{"formula": "wurtzite AlN with Ca on 12.5% of the cation sites and Ti on 12.5% of the cation sites", "case": "stress-free, one quasi-random Al36Ca6Ti6N48 cell", "xc": "hybrid DFT (HSE06)", "remark": "the same calculation in r2SCAN+rVV10 missed its lab check", "optical permittivity perpendicular to c": 4.70, "optical permittivity along c": 4.91}
{"formula": "monoclinic hafnia", "sg": "P21/c", "case": "O-O pair (O_i–O_i), charge state +2", "xc": "DFT (r2SCAN)", "Bader charge of O (one atom 0.4 Å from the defect's centre) [e]": -0.70, "Bader charge of O (one atom 1.9 Å from the defect's centre, the lower in value of 2 sorts there) [e]": -0.69, "Bader charge of O (one atom 1.9 Å from the defect's centre, the higher in value of 2 sorts there) [e]": -0.17, "Bader charge of Hf (mean over 2 atoms 2.2 Å from the defect's centre) [e]": 2.64, "Bader charge of Hf (one atom 2.3 Å from the defect's centre) [e]": 2.66, "Bader charge of O (one atom 2.6 Å from the defect's centre) [e]": -1.35}
{"formula": "gas-phase dissociative ionization e⁻ + Al(nPr)Cl → Al(nPr) + Cl⁺ + 2 e⁻", "xc": "B2GP-PLYP-D3(BJ)//ωB97X-D3(BJ)", "remark": "not checked against measurements", "thermochemical threshold energy at 0 K [eV]": 16.59}
{"formula": "(001)-oriented ferroelectric BaTiO3 film (P4mm) sandwiched between short-circuited cobalt-terminated CoAl(001) electrodes", "case": "16 cation planes thick, ending in TiO2 below and BaO above, CsCl-type CoAl strained to fit the film, abrupt single-domain model, at the top electrode", "xc": "r2SCAN+rVV10", "remark": "this method missed its lab check; carriers spilled into the film in r2SCAN+rVV10, so barriers and fields reflect a pinned band edge, not the interface; sensitive to spin; includes any change in the interface's bonding", "change in the electron barrier on polarization switching (pointing away from the electrode minus toward it) [eV]": 0.73, "change in the electron barrier on polarization switching (pointing away from the electrode minus toward it, scaled to a thick film) [eV]": 0.99, "effective screening length [Å]": 0.127}
{"formula": "molybdenum", "case": "substitutional Ta impurity", "xc": "DFT (r2SCAN)", "remark": "the same calculation in PBEsol missed its lab check", "relaxation volume [Å³]": 2.0, "slope of the formation energy with tensile biaxial strain in the (110) plane [meV/%]": -38, "slope of the formation energy with tensile strain under uniaxial stress along [100] [meV/%]": -18}
{"formula": "reactant complex of the gas-phase reaction MoO2Br2 + SiH3NHSiH3 → MoO2(N(SiH3)2)Br + HBr", "case": "singlet; second reactant: a molecular model of an imide bridge; surface modeled: silicon nitride", "xc": "ωB97M-V//ωB97X-D3(BJ)", "remark": "not checked against measurements", "enthalpy at 298 K relative to the separated reactants [kJ/mol]": -35.8}
{"formula": "aqueous oxidation of the Ge-Si bond of GeH2(SiH3)-SiH3 (a cluster model of SiGe) by peracetic acid with HF", "case": "3 extra explicit H2O, preassociated etchant at 1 mol/L, concerted oxidation", "xc": "ωB97M-V/C-PCM//B3LYP-D4", "remark": "this method missed its lab check; ωB97M-V's barriers for Ge and SiGe are far above those from measured etch rates", "Gibbs energy barrier at 25 °C (largest rise from the reactants or any minimum reached first) [kJ/mol]": 117.7, "log10 of the Eyring rate per bond in s⁻¹ (25 °C, 1 mol/L of preassociated etchant)": -7.8}
{"formula": "Si dangling bond with mixed back-bonding (two C, one N) near nitrided-SiO2-covered 4H-SiC(11-20)", "case": "0.6 Å into the 4H-SiC from interface 2, total charge 0, reaction: Si-H + H′2 → Si-H′ + HH′", "xc": "DFT (r2SCAN)", "remark": "one path at one site in one model; the same calculation in HSE06 missed its lab check", "energy of the initial state relative to the neutral passivated site alone and H2 in the gas [eV]": 0.68, "energy of the transition state relative to the neutral passivated site alone and H2 in the gas [eV]": 2.74, "energy of the final state relative to the neutral passivated site alone and H2 in the gas [eV]": 0.12}
{"formula": "SiF2I2 surface species on a Mo5Si3(110) slab with silicon termination", "xc": "optB88-vdW//rev-vdW-DF2", "remark": "the same calculation in rev-vdW-DF2 missed its lab check", "adsorption energy (negative if bound) [eV]": -0.63, "formation energy (against HF(g), SiH4(g), HI(g) and H2(g)) [eV]": -4.52}
{"formula": "gas-phase reaction Ru(dmbd)(CO)2 + cyclo[NHSiH2NHSiH2] → RuH(cyclo[NSiH2NHSiH2])(dmbd)(CO)2", "case": "second reactant: a molecular model of a silazane ring of two Si; surface modeled: silicon nitride; dmbd: 2,3-dimethylbutadiene", "xc": "ωB97X-D3(BJ)", "remark": "a structure keeps a stray imaginary mode", "H-N distance (reacting bond in the second reactant) [Å]": 1.00, "H-N Mayer bond order (reacting bond in the second reactant)": 0.96}
{"formula": "gas-phase reaction Cu(Me-amd)2 → Cu(Me-amd) + Me-amd", "case": "Me-amd: N,N'-dimethylacetamidinato", "xc": "a collision-limit estimate on r2SCAN-D4//PBE0-D3(BJ)", "remark": "not checked against measurements", "log10 of an upper bound on the high-pressure rate constant in s⁻¹ (200 °C)": -13.2, "log10 of an upper bound on the high-pressure rate constant in s⁻¹ (300 °C)": -7.5, "log10 of an upper bound on the high-pressure rate constant in s⁻¹ (400 °C)": -3.4}
{"formula": "RhAl", "sg": "Pm-3m", "case": "free-standing 1.89 nm thick (110) film, 9 atomic layers", "xc": "PBEsol on rescaled r2SCAN geometries", "density of states at the Fermi level [states/(eV atom)]": 0.278}
{"formula": "perovskite phase of BaTiO3", "case": "(111) film at 0% biaxial strain, space group Cm, pseudocubic axes a ≤ b ≤ c", "xc": "r2SCAN+rVV10", "remark": "not checked against measurements; functionals give different space groups; the cell is polar, so this may be a frozen ferroelectric's response", "ionic polarization from formal charges [μC/cm²]": 23.2}
{"formula": "beta-silicon nitride", "case": "Si-on-N antisite defect, N site surrounded by 3 Si atoms averaging 1.74 Å away, m_tot(q = 0) = 1 μB, m_tot(q = -1) = 0 μB, q = 0 not in its ground-state configuration", "xc": "hybrid DFT (HSE06)", "remark": "one charge is never the lowest (negative U)", "transition level above valence band (0/-1) [eV]": 2.48, "transition level below conduction band (0/-1) [eV]": 3.28}
{"formula": "antipolar orthorhombic (Pbca) ZrO2 with Al on 3.12% of the cation sites and F on 1.56% of the anion sites", "case": "stress-free, one quasi-random Zr31AlO63F cell", "xc": "r2SCAN+rVV10", "remark": "not checked against measurements", "shortest edge of the pseudocubic cell [Å]": 5.025, "middle edge of the pseudocubic cell [Å]": 5.078, "longest edge of the pseudocubic cell [Å]": 5.251}
{"formula": "Al-terminated D513 Pd2Al3(0001) with a flat, clean surface", "case": "termination with the outermost layer 1.02 Å above the (Pd) layer beneath it, primitive surface unit cell", "xc": "PBEsol + Boltzmann transport", "remark": "the same calculation in r2SCAN missed its lab check on pure metals", "diffuseness 1 - p of electron scattering (share of drift momentum lost, 0 if specular)": 0.094, "added resistivity times thickness per surface of a thick film [μΩ cm nm]": 1.97, "diffuseness 1 - p of electron scattering (share of drift momentum lost, 0 if specular) (before relaxation)": 0.098, "added resistivity times thickness per surface of a thick film (if it were fully diffuse) [μΩ cm nm]": 20.88}
{"formula": "clean Ru(0001)", "case": "RuO4 adsorbed on a full inhibitor layer of isopropanol (bound by iPrOH → C3H7O* + ½ H2; 3.8 per nm²), less one molecule per cell,, 1.57 nm² supercell", "xc": "r2SCAN+rVV10", "shortest distance from the molecule's O to the surface's Ru [Å]": 1.94, "height of the precursor's Ru above the undisturbed layer's top heavy atom [Å]": -0.9, "net Bader charge of the adsorbed molecule [e]": -1.51}
{"formula": "an isolated pair of neutral P and K atoms", "case": "lowest electronic state found, relative to the separate atoms", "xc": "scalar-relativistic MP2", "remark": "not checked against measurements", "interaction energy (2 Å apart) [eV]": 2.184, "interaction energy (2.2 Å apart) [eV]": 0.792, "interaction energy (2.4 Å apart) [eV]": -0.132, "interaction energy (2.6 Å apart) [eV]": -0.614}
{"formula": "cubic diamond (carbon)", "case": "Mg at an interstitial site, neutral charge state", "xc": "DFT-PBEsol", "remark": "from a small supercell, whose images affect the defect strongly", "on-site force constant of Mg (softest direction) [eV/Å²]": 32.8, "on-site force constant of Mg (intermediate direction) [eV/Å²]": 41.3, "on-site force constant of Mg (stiffest direction) [eV/Å²]": 79.1}
{"formula": "first intermediate in the aqueous cleavage of the Si-O bond of Si(OH)3-OAl(OH)2(H2O) (a cluster model of a silicate of Al) by HF with H3O⁺", "case": "3 further explicit waters, etchant at 1 mol/L, its parts already together, associative path; at this point: adduct", "xc": "B3LYP-D4/C-PCM", "Si-O distance (bond to the leaving group) [Å]": 1.632, "Si-F distance (new bond) [Å]": 1.846, "angle between the new bond and the bond to the leaving group [degrees]": 90}
{"formula": "gallium(III) nitride", "case": "F substitutional on N, charge +1, spin 1/2, about Cs symmetry, nucleus: Ga with 3 N at 1.95 Å, with the most spin", "xc": "PBEsol on HSE06 geometries", "remark": "this charge is never the stable one; the isotropic part lacks core polarization", "isotropic ⁶⁹Ga hyperfine coupling a [MHz]": 1484, "axial ⁶⁹Ga hyperfine coupling b (A∥ = a + 2b) [MHz]": 70.4}
{"formula": "dissociation of adsorbed RuHF4 into RuF4* and H* on Al-terminated RuAl(100)", "xc": "rev-vdW-DF2", "Ru-H distance in the transition state (breaking bond) [Å]": 1.96, "magnitude of the transition state's imaginary frequency (rigid slab) [cm-1]": 665, "net Bader charge on the adsorbate in the transition state [e]": -3.17, "zero-point correction to the forward barrier [eV]": -0.03}
{"formula": "reaction Al(CH3)3* → Al(CH3)2* + CH3* on Al/Ni-terminated NiAl(110) precovered with 8.5 CO per nm²", "case": "surface cell area 0.94 nm²", "xc": "r2SCAN+rVV10//rev-vdW-DF2", "remark": "the same calculation in rev-vdW-DF2 missed its lab check on clean surfaces' barriers; it may split as it lands; the barrier may be far too high, as the top wasn't joined to the reactant; no saddle, as the path falls straight to the products", "energy of the proposed path's top above the adsorbed reactant [eV]": 0.30}
{"formula": "polar Pca2_1 Hf0.5Zr0.5O2(001) slab between the (110) faces of two molybdenum electrodes shorted together", "case": "8 cation planes thick, ordered alloy, bcc Mo strained to fit the film, abrupt single-domain model, polarization counted from cubic fluorite, polarized from bottom to top, with one O vacancy between cation planes 5 and 6 from the bottom, on a site that is fourfold in the bulk, one per 79 Å², neutral cell, planes counted from the interface that the polarization points away from", "xc": "r2SCAN+rVV10", "remark": "not checked against measurements", "out-of-plane polar cation-anion offset in cation plane 2 [Å]": 0.27, "out-of-plane polar cation-anion offset in cation plane 3 [Å]": 0.28, "out-of-plane polar cation-anion offset in cation plane 4 [Å]": 0.28, "out-of-plane polar cation-anion offset in cation plane 5 [Å]": 0.28, "out-of-plane polar cation-anion offset in cation plane 6 [Å]": 0.29, "out-of-plane polar cation-anion offset in cation plane 7 [Å]": 0.28}
{"formula": "amorphous InGaZnO4", "case": "Zn atom (bonded to 4 O; 3.92 Å from the defect) at an O vacancy (charge 0; the missing O was bonded to 1 In and 3 Ga; nearest metals Ga at 1.8 Å, Ga at 2.3 Å, Ga at 2.3 Å, In at 2.4 Å and Ga at 3.6 Å)", "xc": "LAK on r2SCAN geometries", "remark": "such values missed their lab check; a learned potential made the glass; it may ionize in a larger cell", "quadrupole coupling C_Q of ⁶⁷Zn [MHz]": 46.3}
{"formula": "elementary step CHCCCH* → 2CHC* on silicon-terminated IrSi(011) (indexed with b < a < c)", "xc": "optB88-vdW//rev-vdW-DF2", "remark": "the same calculation in rev-vdW-DF2 missed its lab check; the barrier may be too low, as DFT didn't follow the whole path", "activation barrier from the adsorbed reactant [eV]": 1.74, "energy of the transition state relative to the gas-phase reactant [eV]": -1.07}
{"formula": "amorphous Si2N2O with 1.7 NH2, 3.4 OH and 3.4 NH per nm²", "case": "etch step (*NH)2(*O)Si(OH) + HF(g) + H2O(g) → (*NH)(*O)SiF(OH) + *NH2 + H2O(g) (HF breaking the Si-N back bond, with H2O as the proton's relay), at the Si that starts bonded to O at 1.62, O at 1.66, N at 1.70 and N at 1.73 Å, whose 1.73 Å bond breaks, 1.18 nm² cell", "xc": "r2SCAN+rVV10", "remark": "its edge-sharing tetrahedra may be unusually reactive; one patch of a glass that a learned potential made; one site of one small amorphous model; the surface is metastable, as it has a lower form", "zero-point correction to the reaction energy (from the separated reactants to the separated products) [eV]": 0.10}
{"formula": "amorphous phase of In-Ga-Zn-O with 4:2:3 cation stoichiometry", "case": "O atom (bonded to 1 In, 1 Ga and 1 Zn at 1.83 to 2.21 Å) (the lower in coupling of 2 such), non-defective cell, melt-quench realization 3", "xc": "r2SCAN with semicore states", "remark": "such values missed their lab check; a learned potential made the glass", "quadrupole coupling C_Q of ¹⁷O [MHz]": 2.39}
{"formula": "molybdenum disilicide (211) surface", "sg": "I4/mmm", "case": "outer planes as cut: Mo/Si/Si/Mo at depths of 0.0/0.5/0.9/1.4 Å, axes: 3.2 × 3.2 × 7.9 Å", "xc": "optB88-vdW//rev-vdW-DF2", "remark": "not checked against measurements", "work function [eV]": 4.0, "lab value": "MoSi2 (I4/mmm): work function = 4.5 eV"}
{"formula": "gaseous GeMe3(CH2Ph)", "xc": "PBE0-D3(BJ)", "shortest Ge-C distance (centre to ligand) [Å]": 1.949, "longest Ge-C distance (centre to ligand) [Å]": 1.976, "intrinsic atomic orbital charge on the central Ge [e]": 1.02, "Bader charge on the central Ge [e]": 1.60}
{"formula": "MoN(PF3)(ads) on β-Mo2N(001) (Mo/N-term.)", "xc": "rev-vdW-DF2", "remark": "this method missed its lab check", "formation energy (against Mo(s), HF(g), PH3(g), NH3(g) and H2(g)) [eV]": -1.58}
{"formula": "iPrOH adsorbed on Ge(100)-(2×1), with one H on each dimer atom", "case": "associative (non-dissociative) adsorption at 0.78 nm⁻²", "xc": "r2SCAN+rVV10", "shortest nonbonded distance from adsorbate O to surface Ge [Å]": 3.34}